compound; functional; remark; result
a-InGaZnO (In:Ga:Zn = 2:2:1) with one O atom replaced by Cl; hybrid DFT (HSE06); "a learned potential made the glass; not checked against measurements; a lower hop is often missed; one hop doesn't show how mobile it is; the sites that gave a value needn't be typical"; standard deviation over sites of the lowest single-hop barrier for Cl migration, charge +1 0.50 eV
O_i defect in amorphous In-Zn oxide, cation ratio In:Zn = 1:1; HISS; "a learned potential made the glass; not checked against measurements; it may sooner change its charge at most sites; a lower hop is often missed"; standard deviation over sites of the lowest single-hop barrier (charge 0, the O-O bond passes to another pair of O) 0.15 eV
low-density a-InGaZnO4 (5.53 g/cm³) with interstitial F; HSE06 (relaxed in HSE06); "a learned potential made the glass; not checked against measurements; a lower hop is often missed; one hop doesn't show how mobile it is"; standard deviation over sites of the lowest single-hop barrier for F migration, charge -1 0.46 eV
interstitial F in a non-crystalline In-Ga-Zn mixed oxide (In:Ga:Zn = 4:1:1 by moles of metal); DD-PBE0; "a learned potential made the glass; not checked against measurements; a lower hop is often missed; one hop doesn't show how mobile it is"; standard deviation over sites of the lowest single-hop barrier for F migration, charge -1 0.45 eV
an O vacancy in amorphous In-Zn oxide (In:Zn = 2:1); HISS; "a learned potential made the glass; not checked against measurements"; standard deviation across sites of the minimum activation energy for a single vacancy jump, in the +2 charge state 0.32 eV
hydrogen-occupied oxygen vacancy (one H) in a-In-Sn-Zn-O, metal atomic ratio In:Sn:Zn = 4:1:1; hybrid DFT (HSE06); "a learned potential made the glass; not checked against measurements; in r2SCAN it would probably ionise first at some sites"; "σ of the lowest single-hop Em over sites (H transfer from metal to metal, charge +1) 0.66 eV; standard deviation among sites of the lowest single-hop barrier for hydrogen hopping from a metal to a hydroxyl, charge state +1 0.36 eV"
oxygen vacancy in amorphous In–W–Zn–O (In:W:Zn = 3:1:2); HSE06 (relaxed in HSE06); "a learned potential made the glass; not checked against measurements"; standard deviation across sites of the minimum activation energy for a single vacancy jump, in the +2 charge state 0.31 eV